| Formula | Case | Theory | Remark | Isotropic ¹¹⁵In hyperfine coupling [MHz] | Principal ¹¹⁵In hyperfine value (smallest in size) [MHz] | Principal ¹¹⁵In hyperfine value (middle in size) [MHz] | Principal ¹¹⁵In hyperfine value (largest in size) [MHz] |
|---|---|---|---|---|---|---|---|
| a-InGaZnO4 model prepared by cooling at 270 K/ps | In atom (neighbours O at 2.04, 2.11, 2.15, 2.16 and 2.21 Å; nearest metal In at 3.13 Å; 2.56 Å from the defect) at an O vacancy (charge +1; the missing O was bonded to 2 In and 1 Ga; nearest metals Ga at 2.0 Å, In at 2.3 Å, In at 2.6 Å, Zn at 2.8 Å and In at 3.1 Å) | HSE06 on r2SCAN geometries | not checked against measurements; a learned potential made the glass; this method's Ga and In couplings were 30 to 70% too small in two measured radicals; the isotropic part lacks core polarization; this form is never the stable one in HSE06 | 141 | 135 | 136 | 153 |